SrRu2S5 in Pca2_1, No. 29 by DFT (r2SCAN) => E_f -1.1 eV per atom
Mg3MoN4 in C2, No. 5 by DFT (r2SCAN) => E_f -0.9 eV per atom
YVCo3 in R-3m by DFT (r2SCAN) => E_f -0.1 eV per atom
Zn2GeO3 in C2/c, No. 15 by DFT (r2SCAN) => E_f -1.4 eV per atom
Sr2Ga2Si3O9 in R3 by DFT (r2SCAN) => E_f -2.6 eV per atom
BaIr2O5 in R-3m by DFT (r2SCAN) => E_f -1.4 eV per atom
Ag2HfVO5 in P-3 by r2SCAN+U => E_f -2.2 eV per atom
Mo2MnB2 in P4/mbm, No. 127 by DFT (r2SCAN) => E_f -0.5 eV per atom
FeB2 in I4_1/amd, No. 141 by DFT (r2SCAN) => E_f 0.0 eV per atom
BaPbCr2O5 in P-1 by r2SCAN+U => E_f -2.3 eV per atom
Ag2MgZrO4 in P2/m, No. 10 by DFT (r2SCAN) => E_f -2.2 eV per atom
PdGeF6 in Fm-3m, No. 225 by hybrid DFT (HSE06) => E_f -2.1 eV per atom
MnScTiO5 in Cmc2_1, No. 36 by r2SCAN+U => E_f -3.1 eV per atom
ZrTcO4 in P-42_1m, No. 113 by DFT (r2SCAN) => E_f -2.6 eV per atom
Rb3SmSb2 in Ibam, No. 72, no spin by r2SCAN+rVV10 => E_f -0.8 eV per atom
Y5C3P in P6_3/mmc, No. 194 by DFT (r2SCAN) => E_f -0.5 eV per atom